Calculated properties

crystal; case; method; remark; result
AlN(10-10), with one F on each top Al and one H on each top N; N atom (bonded to 2 C and Hf, and to Al of the surface) of intact adsorbed Hf(NMe2)4, areal coverage of 1.08 per square nanometer; r2SCAN ΔSCF on r2SCAN+rVV10 geometries; not checked against measurements; "N 1s core-level shift with respect to N bound to 2 C and Hf in gas-phase Hf(NMe2)4 1.10 eV; N 1s core-level shift in the initial-state approximation, referenced to N bonded to 2 C and Hf in gas-phase Hf[N(CH3)2]4 2.07 eV; screening component of ΔEB(N 1s) vs. N bound to 2 C and Hf in TDMAH vapor -0.97 eV"
non-crystalline SiO2 carrying 4.1 fluorine atoms per nm² of surface; "N atom (in C8H24MoN4; bonded to 2 C and Mo; one of 3 alike) of reacted Mo(NMe2)4 (inserted into a surface Si-O bond), areal coverage of 0.69 per square nanometer"; r2SCAN ΔSCF on r2SCAN+rVV10 geometries; "not checked against measurements; one small patch, and a learned potential made the glass; the surface is metastable, as it has a lower form; other products may be lower"; "ΔEB(N 1s) vs. N bonded to 2 C and Mo in gas-phase Mo(NMe2)4 0.06 eV; initial-state part of the N 1s shift (relative to N bonded to 2 C and Mo in gaseous Mo(NMe2)4) 0.81 eV; final-state (screening) part of the N 1s shift (relative to N bonded to 2 C and Mo in gaseous Mo(NMe2)4) -0.75 eV"
α-Al2O3 (0001) (hydroxylated, bridging OH: 15.3 nm⁻²); "N atom (in a molecule with no bond to the surface; bonded to C and W; one of 2 alike) of intact adsorbed W(NtBu)2(NMe2)2, areal coverage of 0.73 per square nanometer"; r2SCAN ΔSCF on r2SCAN+rVV10 geometries; not checked against measurements; "core-level N 1s binding-energy shift (relative to N bonded to C and W in gaseous W(NtBu)2(NMe2)2) -0.62 eV; initial-state part of the N 1s shift (relative to N bonded to C and W in gaseous W(NtBu)2(NMe2)2) 0.01 eV; final-state (screening) part of the N 1s shift (relative to N bonded to C and W in gaseous W(NtBu)2(NMe2)2) -0.63 eV"
OH-terminated amorphous HfO2 (6.7 OH nm⁻²); "N atom (in C12H33HfN4; bonded to 2 C and Hf; one of 3 alike) of reacted Hf(NEtMe)4 (turned into C12H33HfN4 (with H from the slab, on O)), areal coverage of 0.42 per square nanometer"; PBEsol ΔSCF on r2SCAN+rVV10 geometries; "not checked against measurements; one small patch, and a learned potential made the glass; other products may be lower"; N 1s core-level shift relative to N bonded to 2 C and one Hf in gas-phase Hf(NEtMe)4 -1.20 eV
bare monoclinic ZrO2(-111); "N atom (bonded to 2 C and Ta, and to Zr of the surface; one of 2 alike) of intact adsorbed Ta(NMe2)5, coverage 0.75 per nm²"; r2SCAN ΔSCF on r2SCAN+rVV10 geometries; "not checked against measurements; partly dissociated, with a bond stretched by over 18%"; "N 1s binding energy shift with respect to N bonded to 2 C and Ta in gaseous pentakis(dimethylamido)tantalum, average of 5 such atoms -0.24 eV; initial-state N 1s chemical shift relative to N bonded to 2 C and Ta in gaseous PDMAT, averaged over 5 such sites 0.82 eV; final-state contribution to the N 1s core-level shift vs. N bonded to 2 C and Ta in gas-phase Ta(NMe2)5, averaged over 5 such atoms -1.06 eV"
β-Si3N4(0001) with 6.0 OH and 6.0 NH per nm²; "N atom (in C8H25N4Zr; bonded to 2 C and Zr; accepting an H bond from O; one of 3 alike) of reacted Zr(NMe2)4 (turned into C8H25N4Zr (with H from the slab, on O)), coverage 0.67 per nm²"; PBEsol ΔSCF on r2SCAN+rVV10 geometries; "not checked against measurements; the surface is metastable, as it has a lower form; other products may be lower"; N 1s BE shift vs. N bonded to 2 C and Zr in TDMAZ vapor 0.49 eV
Al2SiO5 film on the GaN(0001) substrate; "N atom (bonded to 3 Ga at 1.90 to 1.92 Å and 1 Al at 2.06 Å; 3.3 Å from the defect's centre; 1.0 Å into the GaN from the interface at the N face (000-1) of GaN) at an N dangling bond (backed by three Ga) with S in place of the N (charge 0; 0.6 Å into the GaN from the interface at the N face (000-1) of GaN) in a stack"; PBEsol ΔSCF on HSE06 geometries; "atoms' shifts narrowly missed their lab check; one small model of the interface"; "ΔEB(N 1s) relative to the same atom in the defect-free system -0.05 eV; N 1s chemical shift due to initial-state effects, relative to the same atom in the defect-free system -0.05 eV; ΔEB^final(N 1s), screening term only, vs. the same atom without the defect 0.00 eV"
SiO2 on the polar planes of GaN; "N atom (bonded to 1 Si at 1.70 Å and 3 Ga at 2.03 to 2.08 Å; bonded to the added Si; 1.3 Å into the GaN from the interface at the Ga face (0001) of GaN) at a Ga dangling bond (backed by three N) with Si in place of the Ga (charge +2; 1.3 Å into the GaN from the interface at the Ga face (0001) of GaN) in a stack"; r2SCAN ΔSCF on HSE06 geometries; "atoms' shifts narrowly missed their lab check; one small model of the interface"; ΔEB(N 1s) relative to the same atom in the defect-free system 1.80 eV